Simulation summary

Ba35GdGe16O4 (space group #6); DFT-r2SCAN (remark: the magnetic order is undecided); net magnetic moment μ: 0.14 Bohr magnetons per atom
CuNb7S16 (space group #13); optB88-vdW; net magnetic moment μ: 0.00 Bohr magnetons per atom
CoRuAlSi (space group #47); DFT-r2SCAN; net magnetic moment μ: 0.00 Bohr magnetons per atom
Ni6ZnGa5 (space group P-6m2); DFT-r2SCAN; net magnetic moment μ: 0.00 Bohr magnetons per atom
GdScTeO6 (space group P321); DFT-r2SCAN (remark: the magnetic order is undecided); net magnetic moment μ: 0.78 Bohr magnetons per atom
Ca2La3Ge3 (space group #193); DFT-r2SCAN; net magnetic moment μ: 0.00 Bohr magnetons per atom
ZnIr2S4 (space group #227); DFT-r2SCAN; net magnetic moment μ: 0.00 Bohr magnetons per atom
Gd6MoO12 (space group #148); DFT-r2SCAN; net magnetic moment μ: 0.00 Bohr magnetons per atom
Ca4GeSiO8 (space group #11); r2SCAN+rVV10; net magnetic moment μ: 0.00 Bohr magnetons per atom
AcCu8In7O16 (space group #10); DFT-HSE06; net magnetic moment μ: 0.00 Bohr magnetons per atom
Li2SrB14 (space group #127); DFT-r2SCAN; net magnetic moment μ: 0.00 Bohr magnetons per atom
CaY2Te4 (space group #166); r2SCAN+rVV10; net magnetic moment μ: 0.00 Bohr magnetons per atom